DFT results

intermetallic Ba3Y (Cmmm, orthorhombic) was studied in MS1, where its formation energy equals 0.2 eV/atom.

intermetallic RuIr3 (Pm-3m, cubic) was studied in LDA (remark: doubtful: it includes the strain energy of another functional's geometry), where its energy relative to the I4/mmm structure equals 0.24 meV/atom.

the magnesium zinc cadmium sulfide MgZn5CdS7 (Cm, monoclinic) was studied in MACE-MPA-0 (machine-learned potential), where its lowest optical phonon at the zone centre (negative if imaginary) equals 41.43 cm⁻¹.

Within r2SCAN, intermetallic Sr2Au (Pnnm, orthorhombic) ((010) biaxial strain, ε = +1.2%) is found to have a density of states within about 0.2 eV of the Fermi level of 0.593 states/eV per atom, an energy relative to the unstrained cell of 1.160 meV/atom and a mean in-plane stress, positive in tension of 0.318 GPa.

In2Al3As2Sb3 (R3m) was studied in r²SCANh, where its calculated band gap equals 1.1 eV.

Ba4SeTe3 (Pmmm) (at 6 GPa) was studied in HSE06, where its calculated smallest direct gap equals 2.053 eV.

Within DD-r²SCANH, the barium strontium hafnium oxide BaSrHf2O6 (R3, rhombohedral) (P = 5 GPa) is found to have a calculated band gap of 7.4 eV.

Within LDA, Mg6SeS5 (P-62m, hexagonal) is found to have a calculated band gap of 3.0 eV.